Relaxed structures from a DFT study of Ga on Sb's site next to a vacancy of Sb in GaSb (F-43m)

They can include metastable forms and reference structures, such as a clean host or a free molecule. Learned potentials proposed many of the starting structures, and made any amorphous part.

A periodic cell (Ga129Sb126, charge -1), relaxed in r2SCAN:
255
Lattice="-12.2643 12.2643 12.2643 12.2643 -12.2643 12.2643 12.2643 12.2643 -12.2643" pbc="T T T"
Ga 9.212 9.207 -9.207
Sb 10.74 7.674 -7.665
Ga 9.219 6.142 -6.129
Ga 15.328 6.134 -6.125
Ga 6.141 9.202 -6.135
Ga 12.273 9.207 -6.136
Ga 9.204 12.27 -6.147
Sb 10.739 4.599 -4.591
Sb 16.859 4.606 -4.59
Sb 7.651 7.644 -4.601
Sb 13.796 7.672 -4.594
Sb 4.605 10.731 -4.596
Sb 10.722 10.727 -4.603
Sb 7.668 13.798 -4.606
Ga 6.105 6.095 -3.072
Ga 12.27 6.135 -3.055
Ga 9.19 9.186 -3.066
Ga 6.141 12.266 -3.064
Ga 12.257 12.261 -3.067
Ga 15.335 3.073 -3.046
Ga 18.389 6.133 -3.04
Sb 10.739 1.54 -1.53
Sb 16.873 1.537 -1.525
Sb 7.662 4.589 -1.54
Sb 13.807 4.626 -1.504
Sb 4.591 7.644 -1.546
Sb 10.733 7.668 -1.523
Sb 7.671 10.728 -1.526
Sb 4.598 13.796 -1.536
Sb 10.727 13.797 -1.531
Ga 3.041 6.007 -0.134
Ga 9.21 0.005 0.007
Ga 15.338 0.004 0.003
Ga 6.089 3.057 -0.047
Ga 12.269 3.075 0.006
Ga 18.423 3.074 0.007
Ga 9.193 6.129 -0.001
Ga 6.127 9.185 -0.008
Ga 12.266 9.203 0.022
Ga 3.063 12.259 -0.005
Ga 9.211 12.261 0.017
Ga 6.128 15.335 -0.002
Ga 3.064 18.405 -0.005
Ga -0.01 21.47 0.02
Ga 15.331 6.176 0.052
Sb 10.74 -1.528 1.539
Sb 16.871 -1.531 1.536
Sb 22.97 -1.514 1.514
Sb 7.642 1.534 1.506
Sb 13.802 1.537 1.537
Sb 19.979 1.503 1.479
Sb 1.511 1.554 1.499
Sb -1.488 4.582 1.493
Sb 4.579 4.582 1.507
Sb 10.733 4.608 1.537
Sb 16.869 4.605 1.541
Sb 1.539 7.589 1.462
Sb 7.664 7.664 1.534
Sb -1.532 10.72 1.531
Sb 4.594 10.719 1.525
Sb 1.529 13.794 1.527
Sb 7.654 13.789 1.534
Sb -1.525 16.866 1.525
Sb 4.592 16.865 1.529
Sb 1.533 19.929 1.535
Sb 13.807 7.736 1.609
Sb 10.749 10.74 1.567
Ga 0.004 0.002 3.033
Ga 18.425 0.019 3.039
Ga 3.05 3.043 3.047
Ga 9.183 3.067 3.05
Ga -0.015 6.125 3.046
Ga 6.118 6.119 3.045
Ga 3.055 9.149 3.018
Ga 3.065 -3.059 3.063
Ga 9.194 -3.057 3.062
Ga 15.34 -3.062 3.071
Ga 6.124 0.002 3.059
Ga 12.272 0.004 3.073
Ga 15.334 3.074 3.071
Ga 12.263 6.15 3.076
Ga 9.198 9.199 3.075
Ga 0 12.255 3.063
Ga 6.122 12.253 3.071
Ga -3.049 15.33 3.059
Ga 3.058 15.328 3.061
Ga 9.172 15.345 3.065
Ga 0.002 18.397 3.068
Ga 6.122 18.4 3.065
Sb 4.593 -4.595 4.601
Sb 10.726 -4.586 4.601
Sb 16.872 -4.602 4.6
Sb 1.531 -1.521 4.591
Sb 7.66 -1.527 4.597
Sb 13.804 -1.531 4.606
Sb 19.932 -1.53 4.59
Sb -1.535 1.536 4.575
Sb 4.6 1.54 4.597
Sb 10.723 1.536 4.592
Sb 16.875 1.534 4.59
Sb 1.527 4.595 4.583
Sb 7.665 4.606 4.591
Sb 13.797 4.607 4.603
Sb -1.532 7.668 4.596
Sb 4.59 7.652 4.586
Sb 10.75 7.693 4.613
Sb -4.601 10.741 4.612
Sb 1.536 10.703 4.574
Sb 7.661 10.73 4.606
Sb -1.527 13.793 4.601
Sb 4.586 13.794 4.594
Sb 10.691 13.751 4.598
Sb -4.559 16.881 4.585
Sb 1.534 16.864 4.601
Sb 7.642 16.865 4.608
Ga 9.182 -6.119 6.121
Ga 6.129 -3.062 6.132
Ga 12.27 -3.064 6.139
Ga 3.066 0.004 6.127
Ga 9.198 0 6.133
Ga 15.342 0.006 6.132
Ga -0.012 3.067 6.116
Ga 6.136 3.067 6.13
Ga 12.258 3.072 6.129
Ga 18.404 3.073 6.122
Ga -3.083 6.146 6.124
Ga 3.056 6.12 6.123
Ga 9.203 6.147 6.129
Ga 15.323 6.145 6.143
Ga -0.002 9.197 6.129
Ga 6.119 9.19 6.126
Ga 12.292 9.252 6.134
Ga 3.06 12.247 6.123
Ga -3.068 12.276 6.146
Ga 0.004 15.328 6.136
Ga 6.116 15.317 6.143
Ga -6.099 15.366 6.097
Ga 15.362 -6.127 6.164
Ga 9.158 12.251 6.198
Sb 10.652 -7.653 7.736
Sb 7.652 -4.596 7.676
Sb 13.793 -4.607 7.668
Sb 4.595 -1.529 7.668
Sb 10.728 -1.536 7.67
Sb 1.522 1.533 7.66
Sb 7.666 1.533 7.668
Sb 13.794 1.534 7.663
Sb -1.543 4.605 7.658
Sb 4.593 4.594 7.663
Sb 10.729 4.605 7.665
Sb 16.867 4.603 7.659
Sb -4.619 7.691 7.664
Sb 1.53 7.659 7.661
Sb 7.653 7.659 7.662
Sb 13.794 7.682 7.671
Sb -1.527 10.734 7.667
Sb 4.593 10.726 7.666
Sb 10.739 10.729 7.689
Sb -4.613 13.798 7.669
Sb 1.539 13.797 7.67
Sb 7.649 13.824 7.692
Ga 12.311 -6.186 9.21
Ga 3.06 -3.058 9.207
Ga 9.211 -3.087 9.21
Ga 15.331 -3.071 9.193
Ga 6.138 -0.006 9.203
Ga 12.261 -0.001 9.203
Ga -3.067 3.067 9.194
Ga 3.064 3.055 9.197
Ga 9.198 3.068 9.2
Ga 15.332 3.072 9.192
Ga -6.134 6.14 9.197
Ga 0.002 6.122 9.195
Ga 6.124 6.125 9.199
Ga 12.258 6.147 9.198
Ga -9.188 9.216 9.194
Ga -3.055 9.191 9.197
Ga 3.063 9.19 9.196
Ga 9.164 9.203 9.208
Ga -6.109 12.23 9.233
Ga 0.004 12.265 9.203
Ga 6.136 12.253 9.202
Ga -3.066 15.322 9.191
Ga 9.258 15.199 9.319
Ga 11.928 12.235 9.543
Sb 13.833 -7.891 10.555
Sb 7.671 -7.672 10.708
Sb 4.589 -4.582 10.747
Sb 10.745 -4.638 10.728
Sb 1.526 -1.526 10.741
Sb 7.667 -1.543 10.742
Sb 13.794 -1.541 10.73
Sb 4.6 1.528 10.736
Sb 10.723 1.531 10.739
Sb -4.601 4.6 10.728
Sb 1.533 4.59 10.733
Sb 7.663 4.598 10.735
Sb 13.798 4.605 10.723
Sb -7.663 7.673 10.729
Sb -1.525 7.657 10.731
Sb 4.595 7.66 10.735
Sb 10.724 7.676 10.732
Sb -4.566 10.717 10.748
Sb 1.539 10.731 10.735
Sb 13.785 10.726 10.717
Sb -7.71 13.769 10.666
Ga 10.7 -10.618 10.769
Sb 7.671 10.748 10.756
Ga 12.185 -9.298 12.135
Ga 9.345 12.348 12.108
Ga 9.197 -6.161 12.269
Ga 6.124 -3.06 12.289
Ga 12.263 -3.09 12.257
Ga 3.063 0.004 12.277
Ga 9.186 -0.003 12.282
Ga 0 3.06 12.268
Ga 6.134 3.063 12.27
Ga 12.268 3.069 12.256
Ga -3.071 6.135 12.263
Ga 3.067 6.123 12.266
Ga 9.199 6.137 12.263
Ga -6.13 9.202 12.267
Ga 0 9.201 12.263
Ga 6.134 9.203 12.254
Ga -9.22 12.264 12.256
Sb 7.668 -4.601 13.798
Sb 4.586 -1.517 13.831
Sb 1.53 1.535 13.813
Sb 7.647 1.532 13.826
Sb -1.538 4.595 13.798
Sb 4.605 4.598 13.806
Sb -4.602 7.665 13.8
Sb 1.541 7.67 13.796
Sb 7.667 7.673 13.795
Sb -7.671 10.737 13.788
Ga 9.207 -9.193 15.28
Ga 6.124 -6.115 15.34
Ga 9.19 -3.065 15.335
Ga 3.1 3.036 15.339
Ga 6.148 6.136 15.329
Ga -0.018 6.152 15.318
Ga 0.051 -0.019 15.384
Ga 6.098 0.011 15.383
Ga 3.039 -2.939 15.465
Sb 7.673 -7.665 16.845
Sb 1.577 4.627 16.842
Sb 4.587 -4.572 16.882
Sb 4.563 1.537 16.958
Sb 1.607 -1.307 17.105
Ga -0.268 3.338 18.17
Ga 6.093 -3.015 18.41
Ga 2.949 0.505 18.908
Sb 4.554 -1.45 19.944
Sb 4.573 4.523 19.922
Ga 2.962 2.655 21.057
